First-principles data

[DFT-LDA] vacancy-ordered double perovskite Rb2PdBr6 (110) [Fm-3m, cubic], 14.6 Å thick layer (remark: doubtful: it includes the strain energy of another functional's geometry): surface formation energy = 0.15 J m-2
[HSE06 hybrid DFT] CdZn4Se4Te (11-20) [R3m, rhombohedral], 8.2 Å thick layer: surface formation energy = 0.22 J m-2
[HSE06 hybrid DFT] ScAuIn (10-10) [P6_3/mmc, hexagonal], 4.1 Å thick layer (remark: doubtful: it includes the strain energy of another functional's geometry): surface formation energy = 1.29 J m-2
[r2SCAN meta-GGA] VTaO4 (001) [P2_1/c, monoclinic], 10.0 Å thick layer: surface formation energy = 1.47 J m-2
[DFT (PBEsol)] Pt3Pd2 [I4/mmm], (110) surface, 5.8 Å film: surface formation energy = 2.14 J m-2
[DFT-LDA] VWPd4 (101) [P4/mmm, tetragonal], 10.6 Å thick layer (remark: doubtful: it includes the strain energy of another functional's geometry): surface formation energy = 2.79 J m-2
[r2SCAN meta-GGA] Pd2Sn4Sb [R-3m], (0001) surface, 9.5 Å film: surface formation energy = 0.64 J m-2
[DFT (PBEsol)] LaRuCoB2 [I-4m2], (100) surface, 7.5 Å film: surface formation energy = 2.32 J m-2